[LDA] CoPS (0 0 1) (P21/c), 13.3 Å slab: E_vac − E_CBM = 5.1 eV
[HSE06] Al2In2NP3 (11-20) (P3m1), 9.6 Å slab: E_vac − E_CBM = 4.1 eV
[BEEF-vdW] H2PbAlO2F3 (0 1 0) (P-1), 11.6 Å slab: E_vac − E_CBM = 3.0 eV
[HISS] CuAgCs2O4 (0 1 0) (Amm2), 5.2 Å slab: E_vac − E_CBM = 1.2 eV